DFT results

Ti2NbRu3 (P4/mmm, tetragonal) was studied in HSE06 hybrid DFT, where its density of states within about 0.4 eV of the Fermi level equals 0.429 states/eV per atom, its shear modulus (Hill average) equals 107.2 GPa, its Young's modulus (Hill average) equals 281.6 GPa, its elastic constant C11 equals 417.2 GPa, its elastic constant C12 equals 151.0 GPa and its elastic constant C13 equals 181.0 GPa.